Simulation summary

Q: What does rev-vdW-DF2 give for NH adsorbed on a bare TiSi2 (C54) (001) slab (coverage 0.64 per nm², intact) (remark: not checked against measurements; may include a relaxation of the slab itself; the thin slab distorts; the surface is metastable, as it has a lower form)?
A: The adsorption energy, negative when adsorption is favourable is -5.66 eV.

Q: What does rev-vdW-DF2 give for atomic Br adsorbate/TiN(100) (mixed N/Ti termination) (remark: this method missed its lab check)?
A: The surface binding energy of the adsorbate, E_b (negative if bound) is -3.48 eV and the E_form using HBr gas and H2 gas as references is -1.80 eV.

Task: estimate the r²SCAN+rVV10 result for the SiH4/Si(100) adsorption system, bare p(2×2) substrate with buckled dimers (coverage 0.85 per nm², intact) (remark: this method missed its lab check; at best metastable, as a reacted form is lower in r2SCAN+rVV10).
Answer: adsorption energy, negative when adsorption is favourable -0.43 eV

Q: What does rev-vdW-DF2 give for chlorotrimethylsilane on the clean Cu(111) surface (coverage 1.14 per nm², intact) (remark: the same calculation in r2SCAN+rVV10 missed its lab check)?
A: The adsorption energy, negative when adsorption is favourable is -0.44 eV.

Task: estimate the rev-vdW-DF2 result for C2H6 on (1×1)-H/Ru(0001), H at fcc sites (coverage 0.99 per nm², intact) (remark: not checked against measurements).
Answer: adsorption energy, negative when adsorption is favourable -0.20 eV

Q: What does ωB97M-V//r²SCAN+rVV10 give for N,N'-dimethyl-2,4-pentanediimine (enamine) adsorbed on α-cristobalite SiO2(101) with 4.9 single silanols per nm² (coverage 0.61 per nm², intact) (remark: the same calculation in r2SCAN+rVV10 missed its lab check; at best metastable, as a reacted form is lower in r2SCAN+rVV10)?
A: The adsorption energy, negative when adsorption is favourable is -1.15 eV.

Task: estimate the r²SCAN+rVV10 result for PhSH adsorbed on hydroxylated monoclinic HfO2(-111), with 2.3 terminal OH and 2.3 bridging OH per nm² (coverage 0.76 per nm², intact) (remark: not checked against measurements).
Answer: adsorption energy, negative when adsorption is favourable -1.34 eV

Q: What does optB88-vdW//rev-vdW-DF2 give for AlH2I on the Al/Sc-terminated (111) surface of Al3Sc (remark: the same calculation in rev-vdW-DF2 missed its lab check; some starts fell apart, so it may be short-lived)?
A: The surface binding energy of the adsorbate, E_b (negative if bound) is -1.87 eV and the formation energy relative to Al(s), HI(g) and H2(g) is -2.12 eV.

Task: estimate the rev-vdW-DF2 result for H2O adsorbed on the clean Pd(111) surface (coverage 0.95 per nm², intact) (remark: the same calculation in r2SCAN+rVV10 missed its lab check).
Answer: adsorption energy, negative when adsorption is favourable -0.40 eV

Q: What does optB88-vdW//rev-vdW-DF2 give for incoming F atom adsorbed on Mo(110) with 11.6 C per nm² already on the surface (1.12 nm² cell) (remark: the same calculation in rev-vdW-DF2 missed its lab check on clean surfaces; the surface itself rearranges; the layer rearranges into a lower form than its reference; the search may have missed a lower arrangement of the layer; may include a further rebuilding of the surface)?
A: The surface binding energy of the adsorbate, E_b (negative if bound) is -5.55 eV and the adsorption energy difference from the bare surface (positive if weaker) is -0.37 eV.

Q: What does RPBE//rev-vdW-DF2 give for cyclo[C(CH2)CHCHCHCH]* on Si-terminated HfSi(210) (b < c < a setting) (remark: the same calculation in rev-vdW-DF2 missed its lab check)?
A: The surface binding energy of the adsorbate, E_b (negative if bound) is -1.21 eV and the E_form using CH4 gas and H2 gas as references is 7.22 eV.

Q: What does RPBE//rev-vdW-DF2 give for N2H4 adsorbed on the Rh (211) facet (remark: the same calculation in rev-vdW-DF2 missed its lab check)?
A: The surface binding energy of the adsorbate, E_b (negative if bound) is -0.93 eV and the E_form using NH3 gas and H2 gas as references is 1.08 eV.

Q: What does rev-vdW-DF2 give for B2H6 adsorbed on bare CoSi2(111), ending in a Si-Co-Si trilayer (coverage 0.91 per nm², intact) (remark: not checked against measurements; at best metastable, as a reacted form is lower in r2SCAN+rVV10)?
A: The adsorption energy, negative when adsorption is favourable is -0.24 eV.

Task: estimate the optB88-vdW//rev-vdW-DF2 result for C2H6* on the Si-terminated hexagonal MoSi2(10-11) surface (remark: the same calculation in rev-vdW-DF2 missed its lab check).
Answer: surface binding energy of the adsorbate, E_b (negative if bound) -0.31 eV and E_form using CH4 gas and H2 gas as references 0.41 eV

Task: estimate the ωB97M-V//r²SCAN+rVV10 result for Mo(CO)6 adsorbed on diamond(100)-(2×1) with one H on each dimer atom (coverage 0.99 per nm², intact) (remark: not checked against measurements).
Answer: adsorption energy, negative when adsorption is favourable -0.44 eV

Q: What does ωB97M-V//r²SCAN+rVV10 give for SiH4 on Ge(111) terminated by one H atom per surface Ge atom (coverage 0.80 per nm², intact) (remark: not checked against measurements)?
A: The adsorption energy, negative when adsorption is favourable is -0.19 eV.